{"compound": "gas-phase proton-transfer reaction AlH(CH3)2 + PH3 → Al(CH3)2(PH2) + H2", "method": "ωB97X-D3(BJ)", "entropy of the singlet transition state relative to the separated reactants at 298 K and 1 bar [J/(mol K)]": -155.6, "zero-point energy correction to the activation enthalpy from separated reactants (singlet pathway) [kJ/mol]": 4.1}
{"compound": "gas-phase reaction MoCp2 + Si(NH2)(OSiH3)3 → MoH(NHSi(OSiH3)3)Cp2", "system": "second reactant: a molecular model of an amino group on oxide; surface modeled: silicon oxynitride", "method": "ωB97X-D3(BJ)", "entropy of the singlet transition state relative to the separated reactants at 298 K and 1 bar [J/(mol K)]": -238.6, "zero-point energy correction to the activation enthalpy from separated reactants (singlet pathway) [kJ/mol]": 3.6}